DFT results

| Crystal | Space group | Method | Result | experiment |
|---|---|---|---|---|
| Li3MnAl3O7 | R-3m | r2SCAN+U | theoretical Eg 2.13 eV | - |
| MgCoSb6 | C2/m, #12 | r2SCAN+rVV10 | enthalpy of formation -0.04 eV per atom | - |
| BaP2 | P21/m, #11 | r2SCAN | density 3.64 g/cm^3; E_coh 3.85 eV per atom | - |
| Mo6AgC | Cm | r2SCAN | enthalpy of formation 0.01 eV per atom | - |
| Tl2O | P-3m1 | r2SCAN+rVV10 | density 10.32 g/cm^3; signed distance to the hull of all other phases (positive above) -82 meV/atom; E_coh 3.20 eV per atom | Tl2O (R-3m): cohesive energy 2.69 eV per atom (heats of formation); Tl2O (rhombohedral, R-3m): density 10.36 g/cm³ |
| CuHgPCl | P-1, #2 | r2SCAN+rVV10 | enthalpy of formation -0.40 eV per atom | - |
| YTh2O2Se3 | I4/mmm | r2SCAN | mean atomic volume 21.9 Å³/atom | - |
| BaY2WTe6 | P-1, #2 | r2SCAN | magnetization M 0.00 μB/atom | - |
| Ca3AlSb3 | Pnma, #62 | r2SCAN+rVV10 | enthalpy of formation -1.02 eV per atom | - |
| ZnZrO3 | P63mc, #186 | r2SCAN | mean atomic volume 11.9 Å³/atom | - |
| NiPt2Zn | P4/mmm, #123 | r2SCAN | magnetization M 0.30 μB/atom | - |
| LaGa3O6 | C2/c, #15 | r2SCAN | mean atomic volume 12.1 Å³/atom | - |
| Nb2FeC | P63/mmc | r2SCAN | magnetization M 0.53 μB/atom | - |
| BiCu3Fe4O12 | R-3 | r2SCAN | largest atom-resolved magnetic moment 3.69 μ_B; magnetic polarization J 0.83 T; energetic preference for ferromagnetism over the lowest-lying alternative ordering 16 meV per magnetic atom | - |
| Bi2MnHfS6 | Pmn21, #31 | r2SCAN+rVV10 | magnetization M 0.00 μB/atom | - |
| BiFeO3 | Cc | r2SCAN+rVV10 | enthalpy of formation -1.45 eV per atom | - |